Computed values

Formula; Space group; System; Theory; Remark; Result
Cs₂AgIrCl₆ (110) surface; Fm3̄m, #225; 10.7 Å film; HSE06; -; "mean distance to the nearest neighbour 2.617 Å; distance between the film's outermost nuclei 10.59 Å; shortest distance between two atoms 2.317 Å"
Sc6RuCo; I4/mmm; (100) surface, 8.9 Å film; r2SCAN; -; "density of states within about 0.2 eV of the Fermi level 0.753 states/eV per atom; spin polarisation near the Fermi level 23.46 %; largest spin moment on one atom 1.462 μB"
TiSn₂TaS₈; -; neutral sulfur-site vacancy (V(S)) (next to 1 Sn and 2 Ta) in a sheet, 36-atom cell; rev-vdW-DF2; -; density of states within about 0.4 eV of the Fermi level 0.308 states/eV per atom
Ca3TlN; Pm-3m; -; revTPSS; -; density of states within about 0.4 eV of the Fermi level 0.670 states/eV per atom
CdSbP (100) surface; C2, #5; 8.8 Å film; HSE06; -; surface energy 0.5 J/m2
Nb6InS8; P3; Se substituting for S (site 4 of 4), 12.5% Se; PBEsol; -; "lattice constant a 9.596 Å; lattice constant c 3.348 Å; mean distance from the doped site to its 4 nearest neighbours 2.617 Å; change in volume per atom 1.180 %"
MgZn3Sn2O8; C2/m; neutral O vacancy (next to 1 Mg, 2 Sn and 1 Zn), 28-atom cell, from the pure elements; r2SCAN+D3(BJ)-ATM; -; formation energy 4.9 eV
Fe₂Si (diiron silicide); P3̄m1, #164; (112̄0)-oriented surface, 3.9 Å film; r2SCAN; doubtful; work function 4.7 eV
Ag₅Cu₂; C2/m, #12; neutral copper-site vacancy (V(Cu)), 35-atom cell; r2SCAN; -; density of states within about 0.4 eV of the Fermi level 0.277 states/eV per atom
LaNiRuGe₂ (100) surface; I4̄m2, #119; 6.1 Å film; PBEsol; -; density of states within about 0.2 eV of the Fermi level 0.546 states/eV per atom
ThCd₂; P6/mmm, #191; -; HSE06; doubtful; "density of states within about 0.2 eV of the Fermi level 0.720 states/eV per atom; mean Fermi velocity 4.925 10⁵ m/s"
rhombohedral graphite (C); R-3m; Cl substituting for C, 1 in 50; r2SCAN+rVV10; doubtful: the moment doesn't fit the electron count, so bands are partly filled on this k-mesh; "net spin moment of the cell 0.556 μB; largest spin moment on one atom 0.045 μB"
La₂ScZn; P4mm, #99; -; LDA; -; "density of states within about 0.2 eV of the Fermi level 1.346 states/eV per atom; mean Fermi velocity 2.528 10⁵ m/s"
Cu₂SiTe₄; P4̄2m, #111; aluminum substitutional on copper (Al(Cu)), 1 in 8; HSE06; doubtful: the cells may differ in a second way, such as a distortion that only some of them made, so their differences needn't come from the stated change; density of states within about 0.4 eV of the Fermi level 0.411 states/eV per atom
Ca₂Ni₂GaC; Immm, #71; neutral gallium-on-calcium antisite (Ga(Ca)), 24-atom cell, from the pure elements; r2SCAN+rVV10; -; formation energy 2.1 eV
PtNiF₂; R3̄m, #166; -; optB86b-vdW; doubtful: it includes the strain energy of another functional's geometry; formation energy -0.8 eV/atom